Simulation summary

the gas-phase reaction Rh(EtCp)(cod) → Rh(EtCp) + cod (cod: 1,5-cyclooctadiene) was studied in RPBE//PBE0-D3(BJ) (remark: not checked against measurements), where its reaction enthalpy at 298 K equals 292.4 kJ mol⁻¹.
Within PW6B95-D3(BJ)//ωB97X-D3(BJ), the gas-phase oxidative addition Pt(PF3)3 + H2 → PtH2(PF3)3 (remark: the same calculation in ωB97M-V missed its lab check on transition metals' reaction enthalpies; the path may end in a higher isomer of the product) is found to have an enthalpy of reaction at 298 K of 5.1 kJ mol⁻¹.
Within r2SCAN-D4//ωB97X-D3(BJ), the gas-phase reaction Hf(MeCp)2(CH3)2 + SiH3NHSiH3 → Hf(N(SiH3)2)(MeCp)(CH3)2 + MeCpH (second reactant: a molecular model of an imide bridge; surface modeled: silicon nitride; MeCpH: 1-methylcyclopentadiene) (remark: not checked against measurements) is found to have an enthalpy of reaction at 298 K of 54.7 kJ mol⁻¹.
the gas-phase reaction Be(OMe)2 → BeH(OMe) + HCHO was studied in PBE0-D3(BJ) (remark: not checked against measurements), where its reaction enthalpy at 298 K equals 227.7 kJ mol⁻¹ and its reaction entropy at 298 K and 1 bar equals 113 J/(mol K).
the gas-phase reaction MoOF4 + SiH(OSiH3)3 → MoH(O)F3 + SiF(OSiH3)3 (second reactant: a molecular model of a hydride; surface modeled: silica) was studied in CCSD(T)//ωB97X-D3(BJ) (remark: not checked against measurements), where its enthalpy of reaction at 298 K equals -51.4 kJ mol⁻¹.
the gas-phase reaction Si(nPr)(OMe)3 + NH3 → Si(nPr)(NH2)(OMe)2 + MeOH was studied in ωB97M-V//PBE0-D3(BJ) (remark: not checked against measurements), where its reaction enthalpy at 298 K equals 47.5 kJ mol⁻¹, its Gibbs free energy change of the reaction at 298 K and 1 bar equals 42 kJ mol⁻¹, its Gibbs free energy change of the reaction at 500 K and 1 bar equals 35 kJ mol⁻¹ and its Gibbs free energy change of the reaction at 700 K and 1 bar equals 28 kJ mol⁻¹.
the gas-phase reaction HfI4 + H2O → HfI3(OH) + HI was studied in ωB97M(2)//PBE0-D3(BJ) (remark: not checked against measurements), where its reaction enthalpy at 298 K equals 2.7 kJ mol⁻¹.
Within r2SCAN-D4//PBE0-D3(BJ), the gas-phase reaction SiH3(SiMe3) → SiH2 + SiHMe3 is found to have a reaction enthalpy at 298 K of 244.8 kJ mol⁻¹.
the gas-phase reaction RuCp(dmpd) + H2 → Ru(dmpd)H + CpH (dmpd: 2,4-dimethylpentadienyl) was studied in CCSD(T)//PBE0-D3(BJ) (remark: not checked against measurements), where its reaction enthalpy at 298 K equals 308.1 kJ mol⁻¹.
Within rev-vdW-DF2//PBE0-D3(BJ), the gas-phase reaction cyclo[C(CH3)CH2CH2CH2CH2CH] → cyclo[C(CH3)CHCH2CH2CH2CH] + H (remark: not checked against measurements) is found to have a reaction enthalpy at 298 K of 346.0 kJ mol⁻¹.
the gas-phase metathesis Si(CH3)3(N(CH3)2) + SiH2Cl2 → SiCl(CH3)2(N(CH3)2) + SiH2ClCH3 was studied in PW6B95-D3(BJ)//ωB97X-D3(BJ) (remark: not checked against measurements), where its enthalpy of reaction at 298 K equals -35.7 kJ mol⁻¹.
Within RPBE//PBE0-D3(BJ), the gas-phase reaction Al(C2H5)2(dmap) → Al(CH3NCH2CH(CH3)O)(C2H5)2 + CH3 (dmap: 1-dimethylamino-2-propoxide) (remark: not checked against measurements) is found to have a reaction enthalpy at 298 K of 236.8 kJ mol⁻¹.
the abstraction reaction WCl6 + CH3 → WCl5 + CH3Cl in the gas phase was studied in PW6B95-D3(BJ)//ωB97X-D3(BJ) (remark: the same calculation in ωB97M-V missed its lab check on transition metals' reaction enthalpies; strong spin-orbit coupling is left out), where its enthalpy of reaction at 298 K equals -134.1 kJ mol⁻¹.
the gas-phase reaction HfCp2Cl2 + Si(O)(OSiH3)2 → Hf(OSiCl(OSiH3)2)Cp2Cl (second reactant: a molecular model of a silanone, which is an Si=O; surface modeled: silica) was studied in ωB97M-V//ωB97X-D3(BJ) (remark: not checked against measurements), where its enthalpy of reaction at 298 K equals -292.3 kJ mol⁻¹, its reaction Gibbs energy ΔrG at 100 °C and 1 bar equals -217.6 kJ mol⁻¹, its reaction Gibbs energy ΔrG at 200 °C and 1 bar equals -196.9 kJ mol⁻¹, its reaction Gibbs energy ΔrG at 300 °C and 1 bar equals -176.4 kJ mol⁻¹ and its reaction Gibbs energy ΔrG at 400 °C and 1 bar equals -156.0 kJ mol⁻¹.
the gas-phase reaction MoO2Cl2 + C6H5OH → MoO2(OC6H5)Cl + HCl (second reactant: a molecular model of a phenolic hydroxyl; surface modeled: an oxidised carbon mask, or a resist) was studied in PBE0-D3(BJ)//ωB97X-D3(BJ) (remark: not checked against measurements), where its enthalpy of reaction at 298 K equals 14.3 kJ mol⁻¹.
Within PBE0-D3(BJ), the gas-phase reaction Cd(NEt2)2 → Cd(NHEt)(NEt2) + C2H4 (remark: not checked against measurements) is found to have a reaction enthalpy at 298 K of 96.7 kJ mol⁻¹ and a reaction entropy at 298 K and 1 bar of 170 J/(mol K).
the gas-phase reaction Ge(NEt2)2 → Ge(NHEt)(NEt2) + C2H4 was studied in PBE0-D3(BJ) (remark: not checked against measurements), where its reaction enthalpy at 298 K equals 69.5 kJ mol⁻¹ and its reaction entropy at 298 K and 1 bar equals 173 J/(mol K).
Within ωB97M-V//ωB97X-D3(BJ), the gas-phase ligand exchange Zn(CH3)2 + BH3 → ZnH(CH3) + BH2CH3 (remark: not checked against measurements) is found to have an enthalpy of reaction at 298 K of -30.1 kJ mol⁻¹, a reaction Gibbs energy ΔrG at 100 °C and 1 bar of -34.1 kJ mol⁻¹, a reaction Gibbs energy ΔrG at 200 °C and 1 bar of -35.6 kJ mol⁻¹, a reaction Gibbs energy ΔrG at 300 °C and 1 bar of -37.2 kJ mol⁻¹ and a reaction Gibbs energy ΔrG at 400 °C and 1 bar of -38.8 kJ mol⁻¹.
the gas-phase reaction Ta(NtBu)(NEtMe)3 + SiH4 → Ta(NtBu)H(NEtMe)2 + SiH3(NEtMe) was studied in ωB97M-V//PBE0-D3(BJ) (remark: not checked against measurements), where its reaction enthalpy at 298 K equals 47.3 kJ mol⁻¹, its Gibbs free energy change of the reaction at 298 K and 1 bar equals 31 kJ mol⁻¹, its Gibbs free energy change of the reaction at 500 K and 1 bar equals 18 kJ mol⁻¹ and its Gibbs free energy change of the reaction at 700 K and 1 bar equals 6 kJ mol⁻¹.
the gas-phase reaction MoOF4 + cyclo[NHSiH2NHSiH2] → Mo(cyclo[NSiH2NHSiH2])(OH)F4 (second reactant: a molecular model of a silazane ring of two Si; surface modeled: silicon nitride) was studied in PW6B95-D3(BJ)//ωB97X-D3(BJ) (ωB97X-V for some structures) (remark: not checked against measurements; a structure keeps a stray imaginary mode), where its enthalpy of reaction at 298 K equals 27.0 kJ mol⁻¹.
the formation of W(OH)2Cl4 from WOCl4 and H2O via gas-phase addition was studied in PBE0-D3(BJ)//ωB97X-D3(BJ) (remark: not checked against measurements), where its enthalpy of reaction at 298 K equals 5.2 kJ mol⁻¹.
the gas-phase reaction Ru(Me-amd)2(CO)2 → Ru(Me-amd)(CO)2 + Me-amd (Me-amd: N,N'-dimethylacetamidinate) was studied in optB88-vdW//PBE0-D3(BJ) (remark: not checked against measurements), where its reaction enthalpy at 298 K equals 310.6 kJ mol⁻¹.
Within r2SCAN-D4//PBE0-D3(BJ), the gas-phase reaction Al(C2H5)3 → Al(C2H5) + CH3CH2CH2CH3 (remark: not checked against measurements) is found to have a reaction enthalpy at 298 K of 138.6 kJ mol⁻¹.
Within ωB97M(2)//PBE0-D3(BJ), the gas-phase reaction Co(iPr-dad)2 → Co(CH3CH(CH3)NCHCHNH)(iPr-dad) + CH3CHCH2 (iPr-dad: 1,4-diisopropyl-1,4-diazabutadiene) (remark: not checked against measurements) is found to have a reaction enthalpy at 298 K of 90.6 kJ mol⁻¹.
the gas-phase reaction Mo(N(CH3)2)4 → Mo(N(CH3)2)3 + N(CH3)2 was studied in ωB97M-V//PBE0-D3(BJ) (remark: not checked against measurements), where its reaction enthalpy at 298 K equals 292.1 kJ mol⁻¹.
Within ωB97M(2)//PBE0-D3(BJ), the gas-phase reaction In(OtBu) → In(OH) + Me2C=CH2 (remark: not checked against measurements) is found to have a reaction enthalpy at 298 K of 62.6 kJ mol⁻¹.
Within CCSD(T)//PBE0-D3(BJ), the gas-phase reaction Al(OiPr)3 → AlH(OiPr)2 + Me2CO (remark: not checked against measurements) is found to have a reaction enthalpy at 298 K of 179.7 kJ mol⁻¹.
Within ωB97M(2)//PBE0-D3(BJ), the gas-phase reaction YBr3 + NH3 → YBr2(NH2) + HBr (remark: not checked against measurements) is found to have a reaction enthalpy at 298 K of 113.2 kJ mol⁻¹.
Within r2SCAN+rVV10//PBE0-D3(BJ), the gas-phase reaction CH3CH2CH2CH3 → CH3CHCHCH3 + H2 (remark: not checked against measurements) is found to have a reaction enthalpy at 298 K of 119.2 kJ mol⁻¹.
the gas-phase reaction SbBr3 + NH3 → SbBr2(NH2) + HBr was studied in r2SCAN-D4//PBE0-D3(BJ) (remark: not checked against measurements), where its reaction enthalpy at 298 K equals 80.5 kJ mol⁻¹.
Within ωB97M-V//PBE0-D3(BJ), the gas-phase reaction Si(iPr)F3 → SiHF3 + propene (remark: not checked against measurements) is found to have a reaction enthalpy at 298 K of 130.0 kJ mol⁻¹, a Gibbs free energy change of the reaction at 298 K and 1 bar of 81 kJ mol⁻¹, a Gibbs free energy change of the reaction at 500 K and 1 bar of 47 kJ mol⁻¹ and a Gibbs free energy change of the reaction at 700 K and 1 bar of 14 kJ mol⁻¹.
the gas-phase reaction TeH(SMe) → Te + MeSH was studied in CCSD(T)//PBE0-D3(BJ) (remark: not checked against measurements; spin-orbit coupling is treated only roughly), where its reaction enthalpy at 298 K equals 114.7 kJ mol⁻¹.